DFT results

| Compound | Symmetry | Case | Method | Remark | Result |
|---|---|---|---|---|---|
| 4H-SiC | - | substitutional iridium on the silicon site, at the h site of Si, total magnetic moment 2 μ_B for q = -1 and 3 μ_B for q = -2 | HSE06 | - | (-1/-2) thermodynamic transition level above the valence band edge 2.80 eV; (-1/-2) thermodynamic transition level below the conduction band edge 0.34 eV |
| β-Si$_3$N$_4$ | P6$_3$/m | substitutional palladium on the silicon site, net magnetization 1 μB (q = +1), 2 μB (q = 0) | r²SCAN | the spin is unsure; this method missed its lab check | (+1/0) thermodynamic transition level above the valence band edge 0.07 eV; (+1/0) thermodynamic transition level below the conduction band edge 4.91 eV |
| alpha-Ga$_2$O$_3$ | R$\bar{3}$c | interstitial chlorine atom | DD-RSH-CAM | a lower state may be missing; the guest may have taken a host atom's site; the host's gap may be too wide; this method missed its lab check | (+1/-1) thermodynamic transition level above the valence band edge 4.16 eV; (+1/-1) thermodynamic transition level below the conduction band edge 1.74 eV |
| monoclinic HfO$_2$ | - | substitutional rhodium on the hafnium site, net magnetization 1 μB (q = 0), 0 μB (q = -1) | HSE06 | - | (0/-1) thermodynamic transition level above the valence band edge 1.80 eV; (0/-1) thermodynamic transition level below the conduction band edge 3.92 eV |
| 2H-WS2 | P63/mmc | Rh on W's site | DD-RSH-CAM | less sure for a partly filled d or f shell; a charge may not be stable | (+1/0) thermodynamic transition level above the valence band edge 0.06 eV; (+1/0) thermodynamic transition level below the conduction band edge 1.55 eV |
| ZnInGaO$_4$ | R3m | substitutional platinum on the gallium site | r2SCAN with HSE06 band edges | not converged with the cell's size; spin-orbit coupling matters here, and is left out; less sure for a partly filled d or f shell; the host's gap may be too narrow | (+2/+1) thermodynamic transition level above the valence band edge 0.42 eV; (+2/+1) thermodynamic transition level below the conduction band edge 2.61 eV |
| GaN | - | substitutional silicon on the nitrogen site, net magnetization 0 μB (q = +5), 1 μB (q = +4) | DD-r2SCAN | it has rearranged away from the named sites; one charge is never the lowest (negative U); the same atoms are lower as another defect; an unsure charge correction | (+5/+4) thermodynamic transition level above the valence band edge 0.88 eV; (+5/+4) thermodynamic transition level below the conduction band edge 2.81 eV |
| substitutional Cd on the B site (Cd_B) in freestanding monolayer h-BN | - | - | rev-vdW-DF2 | the electrons may not be bound; such values missed their lab check | (-1/-2) thermodynamic transition level above the valence band edge 5.77 eV; position of the -1/-2 defect transition level relative to E$_{vac}$ -0.21 eV |
| ZnTe | F-43m | Hf on Zn's site | DD-RSH-CAM | spin-orbit coupling matters here, and is left out; less sure for a partly filled d or f shell; a charge may not be stable | (-1/-2) thermodynamic transition level above the valence band edge 2.67 eV; (-1/-2) thermodynamic transition level below the conduction band edge 0.14 eV |
| Sn-site Cd in free-standing 1T-SnSe$_2$ single layer | - | - | dielectric-dependent range-separated hybrid r2SCAN | a charge is only barely stable; such values missed their lab check | (+2/+1) thermodynamic transition level above the valence band edge 0.90 eV; (+2/+1) thermodynamic transition level below the conduction band edge 1.46 eV; position of the +2/+1 defect transition level relative to E$_{vac}$ -6.14 eV; (+1/0) thermodynamic transition level above the valence band edge 0.96 eV; (+1/0) thermodynamic transition level below the conduction band edge 1.40 eV; position of the +1/0 defect transition level relative to E$_{vac}$ -6.08 eV |
| monoclinic ZrO2 | P21/c | interstitial Pd | HSE06 | a lower state may be missing; less sure for a partly filled d or f shell; a charge may not be stable; the host's gap may be too narrow; this method missed its lab check | (+2/+1) thermodynamic transition level above the valence band edge 3.10 eV; (+2/+1) thermodynamic transition level below the conduction band edge 2.17 eV; (+1/0) thermodynamic transition level above the valence band edge 3.13 eV; (+1/0) thermodynamic transition level below the conduction band edge 2.14 eV |
| Se_i within the layer of freestanding monolayer WSe$_2$ (2H phase) under a biaxial compressive strain of 2% | - | - | r2SCAN+rVV10 with spin–orbit coupling | the same atoms are lower as another defect; such values missed their lab check | (+2/+1) thermodynamic transition level above the valence band edge -0.48 eV; (+2/+1) thermodynamic transition level below the conduction band edge 1.90 eV; position of the +2/+1 defect transition level relative to E$_{vac}$ -5.50 eV; (+1/0) thermodynamic transition level above the valence band edge 0.40 eV; (+1/0) thermodynamic transition level below the conduction band edge 1.02 eV; position of the +1/0 defect transition level relative to E$_{vac}$ -4.62 eV |
| C on Se's site in free-standing monolayer 1T-HfSe2 | - | - | HSE06 | depends on the cell's size; one charge is never the lowest in HSE06 (negative U); such values missed their lab check | (0/-1) thermodynamic transition level above the valence band edge 0.61 eV; (0/-1) thermodynamic transition level below the conduction band edge 0.75 eV; position of the 0/-1 defect transition level relative to E$_{vac}$ -5.53 eV |
| Si | - | interstitial chlorine atom, charge-state-specific ground-state geometry | HSE06 | - | (+1/0) thermodynamic transition level above the valence band edge 1.05 eV; pressure coefficient of the (+1/0) transition level relative to the valence band maximum -14 meV/GPa; d[E$_C$ − ε(+1/0)]/dP -3 meV/GPa |
| ordered Hf$_{0.5}$Zr$_{0.5}$O$_2$ | P$\bar{1}$ | substitutional arsenic on the oxygen site, ordered alloy, Wyckoff 2i, site environment 1 Hf + 2 Zr + 1 O, d$_{avg}$ = 2.20 Å | DD-RSH-CAM | this method missed its lab check | (+3/+1) thermodynamic transition level above the valence band edge 3.51 eV; (+3/+1) thermodynamic transition level below the conduction band edge 3.01 eV; (+1/-1) thermodynamic transition level above the valence band edge 4.26 eV; (+1/-1) thermodynamic transition level below the conduction band edge 2.26 eV |
| sapphire (Al$_2$O$_3$) | - | defect pair of an oxygen self-interstitial and an oxygen self-interstitial, charge-state-specific ground-state geometry | HSE06 | not checked against measurements | (+2/+1) thermodynamic transition level above the valence band edge 0.97 eV; pressure coefficient of the (+2/+1) transition level relative to the valence band maximum -18 meV/GPa; d[E$_C$ − ε(+2/+1)]/dP 69 meV/GPa |